Computed values

At the harmonic transition-state theory on rev-vdW-DF2 level, the splitting of surface-bound N2H4 into 2 surface-bound NH2 fragments on the (110) face of molybdenum already carrying 2.7 CH2CHCH2 per square nanometer (1.12 nm² cell) (remark: this method missed its lab check on clean surfaces' barriers) shows a log10 of the forward rate constant in s⁻¹ (200 °C) of 12.4, a log10 of the forward rate constant in s⁻¹ (300 °C) of 12.6, a log10 of the forward rate constant in s⁻¹ (400 °C) of 12.7 and a log10 of the backward rate constant in s⁻¹ (300 °C, per site at unit coverages) of -14.4. At the harmonic transition-state theory on r2SCAN+rVV10//rev-vdW-DF2 level, the reaction Ru(cymene)(chd)* → Ru(cyclo[CH2CHCHCHCHCH])(cymene)* + H* on Ru(0001) precovered with 5.7 NH per nm² (1.59 nm² cell, chd: 1,3-cyclohexadiene, cymene: p-cymene) (remark: the same calculation in rev-vdW-DF2 missed its lab check on clean surfaces' barriers; may be too fast, as any rise to the separated fragments isn't counted) shows a log10 of the forward rate constant in s⁻¹ (200 °C) of 5.0, a log10 of the forward rate constant in s⁻¹ (300 °C) of 6.3 and a log10 of the forward rate constant in s⁻¹ (400 °C) of 7.1. At the harmonic transition-state theory on RPBE//rev-vdW-DF2 level, the reaction Ir(CH2CHCH2)(CO)3* → Ir(CH2CCH2)(CO)3* + H* on Ir(111) (remark: a bond is so stretched that an adsorbate may be little more than its pieces; a ligand is bound by another atom than usual; the barrier may be far too high, as the path may not begin at the reactant's lowest pose; it probably has a faster way to split) shows a log10 of the forward rate constant in s⁻¹ (200 °C) of 9.3, a log10 of the forward rate constant in s⁻¹ (300 °C) of 10.0 and a log10 of the forward rate constant in s⁻¹ (400 °C) of 10.6. At the harmonic transition-state theory on rev-vdW-DF2 level, the H-elimination step cyclo[C(CH2CH3)CH2CH2CH2CH2]* → cyclo[C(CH2CH3)CH2CH2CH2CH]* + H* on an Rh(111) slab (remark: this method missed its lab check on barriers) shows a log10 of the forward rate constant in s⁻¹ (200 °C) of 10.6, a log10 of the forward rate constant in s⁻¹ (300 °C) of 11.0, a log10 of the forward rate constant in s⁻¹ (400 °C) of 11.2 and a log10 of the backward rate constant in s⁻¹ (300 °C, per site at unit coverages) of 5.7.